With SevenNet-l3i5 (machine-learned potential), we obtain for Cd4CI4 [I4/mmm] a lowest zone-center optical phonon frequency (negative if imaginary) of -47.43 1/cm.
Calculations on Co4Cu [Cm] with SevenNet-0 (machine-learned potential) yield a lowest zone-center optical phonon frequency (negative if imaginary) of 68.19 1/cm.
With PBE+D3(BJ), we obtain for As1 Ca1 I1 Mg1 [Pmm2] (+3% (001) biaxial strain) a lowest zone-center optical phonon frequency (negative if imaginary) of 41.13 1/cm.
With MACE-MPA-0 (machine-learned potential), we obtain for Si1 Ti1 [Cmmm] (-1.2% uniaxial deformation along [001]) a lowest zone-center optical phonon frequency (negative if imaginary) of 150.2 1/cm.